First-principles data

| Formula | Symmetry | Theory | Remark | Result |
|---|---|---|---|---|
| Sr3Nb6Si4O26 | P31m, trigonal | at 0 K, r²SCAN | - | largest clamped Pockels coefficient r 43.01 pm/V; clamped n³r in the best direction 385.3 pm/V; largest clamped n³r over the permittivity along the field 14.03 pm/V |
| NbReO6 | R3, rhombohedral | r²SCAN+rVV10 | - | volume 13 Å³ per atom |
| Sc3Ga3Al2O12 | Ia-3d | r²SCAN | - | net moment 0.0 μB per atom |
| cesium beryllium phosphate (CsBePO4) | Pnma, orthorhombic | r²SCAN+rVV10 | without LO-TO splitting | top optical phonon 1211 cm⁻¹ |
| Y2ScS2 | I4/mmm, tetragonal | r²SCAN | - | volume 23 Å³ per atom |
| scandium iodide (ScI3) | R-3, rhombohedral | the Bethe-Salpeter equation (on r²SCAN's bands) | - | total oscillator strength of the first bright exciton 0.44 per nm³; height of the lowest singlet exciton above the lowest triplet 27.4 meV; best-polarised oscillator strength of the first bright exciton 0.7 per nm³; binding energy of the lowest singlet exciton by the Bethe-Salpeter equation 0.659 eV; height of the first bright exciton above the lowest singlet 46 meV |
| Nd3MgO | Pm-3m, cubic | PET-OMat, Reuss's bound at 300 K, on a structure that the potential relaxed and DFT didn't | - | Reuss bulk modulus at 300 K by a learned potential 56.5 GPa |
| RbCdSb | P-6m2, hexagonal | HSE | - | calculated band gap 0.6 eV |